GGA-PBEsol gives LaRh2O6 (space group P-31m) a density of states N(E) averaged over approximately EF ± 0.2 eV of 0.577 states/eV per atom, a spin polarization near the Fermi level of -6.08 % and a largest on-site spin moment of 0.713 μB. DFT-LDA predicts that Co2RuNi2Al5 (space group P4mm) (-3% uniaxial strain along [001]) has a density of states N(E) averaged over approximately EF ± 0.2 eV of 0.451 states/eV per atom, a spin polarization near the Fermi level of -0.84 % and a largest on-site spin moment of 0.181 μB. BLYP predicts that Ti6Ga2C (space group Fm-3m) has a density of states N(E) averaged over approximately EF ± 0.2 eV of 1.454 states/eV per atom. DFT-LDA gives V (space group Im-3m) (-2% biaxial strain in the (111) plane) a density of states N(E) averaged over approximately EF ± 0.2 eV of 1.799 states/eV per atom, a mean magnitude of the group velocity on the Fermi surface of 3.895 10⁵ m/s, a strain energy of 2.314 meV/atom and a mean biaxial stress (tension positive) of -1.799 GPa.